Calculated properties

- SrMgPdAg (R3m, rhombohedral), (11-20) face, 4.6 Å thick layer: r2SCAN surface energy 0.8 J/m²
- ScZn2 (P63/mmc, hexagonal), (10-10) face, 4.5 Å thick layer: HSE06 (remark: doubtful: it includes the strain energy of another functional's geometry) surface energy 1.3 J/m²
- Y2InSn2 (P4/mbm, tetragonal), (1 0 0) face, 3.9 Å thick layer: r2SCAN surface energy 0.9 J/m²
- Ti3Fe2Ga (P4/mmm, tetragonal), (1 0 1) face, 8.3 Å thick layer: mBEEF (remark: doubtful: it includes the strain energy of another functional's geometry) surface energy 2.3 J/m²
- Hf3Te (I-4, tetragonal), (1 1 0) face, 7.9 Å thick layer: MS1 (remark: doubtful: it includes the strain energy of another functional's geometry) surface energy 1.2 J/m²
- MnRh2Ga (Fm-3m), (110) surface, 8.4 Å film: LDA (remark: doubtful: it includes the strain energy of another functional's geometry) surface energy 2.5 J/m²
- NaHS (R3m, rhombohedral), (11-20) face, 15.5 Å thick layer: PET-MAD-S 1.6 (machine-learned potential) surface energy 0.3 J/m²
- Ni3Fe (P63/mmc, hexagonal), (0001) face, 4.0 Å thick layer: SevenNet-0 (machine-learned potential) surface energy 1.9 J/m²
- Cs2NaScH6 (Fm-3m, cubic), (1 1 0) face, 6.3 Å thick layer: PET-MAD-S 1.6 (machine-learned potential) surface energy 0.4 J/m²
- Ag8In3 (C2/m, monoclinic), (1 1 0) face, 3.7 Å thick layer: HSE06 (remark: doubtful: it includes the strain energy of another functional's geometry) surface energy 0.8 J/m²
- LaIrSb (P-62m, hexagonal), (10-10) face, 6.5 Å thick layer: PBEsol surface energy 1.0 J/m²
- Fe4Ni5 (I4/mmm, tetragonal), (1 0 0) face, 15.0 Å thick layer: HISS (remark: doubtful: it includes the strain energy of another functional's geometry) surface energy 1.7 J/m²
- Li2ZnSi (P63/mmc, hexagonal), (0001) face, 8.1 Å thick layer: r2SCAN surface energy 0.4 J/m²
- rock-salt SrS (Fm-3m, cubic), (1 1 0) face, 10.6 Å thick layer: vdW-DF surface energy 1.0 J/m²
- Zr2Al3 (P4/m, tetragonal), (1 1 0) face, 18.7 Å thick layer: HSE12s (remark: doubtful: it includes the strain energy of another functional's geometry) surface energy 2.3 J/m²
- Pd3Te2 (Cmcm, orthorhombic), (1 0 0) face, 3.9 Å thick layer: r2SCAN surface energy 0.4 J/m²
- Zr2NiZn3 (P63/mmc, hexagonal), (10-10) face, 4.4 Å thick layer: HISS (remark: doubtful: it includes the strain energy of another functional's geometry) surface energy 1.7 J/m²
- NiGe (P4/nmm), (001) surface, 9.6 Å film: HSE06 (remark: doubtful: it includes the strain energy of another functional's geometry) surface energy 1.5 J/m²
- ScV2B6 (P6/mmm, hexagonal), (10-10) face, 18.1 Å thick layer: LDA (remark: doubtful: it includes the strain energy of another functional's geometry) surface energy 4.5 J/m²
- Be2HgZnS4 (Cm, monoclinic), (0 1 0) face, 9.2 Å thick layer: HSE06 surface energy 0.2 J/m²
- NaMoF6 (Fm-3m), (001) surface, 8.4 Å film: PBEsol surface energy 0.1 J/m²
- Pb4GeSe5 (I4, tetragonal), (1 1 0) face, 13.4 Å thick layer: SevenNet-0 (machine-learned potential) surface energy 0.2 J/m²
- LiBaAlF6 (P312), (11-20) surface, 7.7 Å film: PBEsol surface energy 0.6 J/m²
- Ta2WAl (P4/mmm), (110) surface, 7.0 Å film: PET-MAD-S 1.6 (machine-learned potential) surface energy 2.5 J/m²